Computed values

Within rMS-RPBEl, carbon ditelluride (Pbcn) (remark: doubtful) is found to have a mean electron effective mass of 0.78 electron masses.

Within PBEsol, double perovskite La$_2$CoPtO$_6$ (ferromagnetically ordered) is found to have a net magnetic moment of 0.30 μB per atom.

Mo$_2$ReSSe$_5$ (Cm) was studied in OFR2, where its density of states within about 0.2 eV of the Fermi level equals 0.537 states/eV per atom.

Sr$_2$CN$_2$F$_2$ (P$\bar{3}$m1) was studied in HSE06, where its formation energy equals -2.27 eV per atom.

Within r2SCAN+SOC, Y$_4$SiPTeSe (Imma) (C2/m site ordering, fraction of unlike pairs = 50%) is found to have a density of states within about 0.4 eV of the Fermi level of 0.267 states/eV per atom.

Within r2SCAN, Cd$_3$GeO$_4$ (P1) (keeping the Hg$_3$GeO$_4$ lattice) is found to have a mean distance to the nearest neighbour of 1.909 Å.

Within PBEsol, IrMo3PtRu (Amm2, #38) (+2.4% uniaxial strain along [001]) is found to have a density of states within about 0.4 eV of the Fermi level of 0.788 states/eV per atom and a uniaxial stress, positive in tension of 7.890 GPa.

Within r2SCAN+rVV10, Ca$_2$LiGa$_3$Al$_4$ (P$\bar{4}$m2) is found to have a volume of 19.7 Å³ per atom.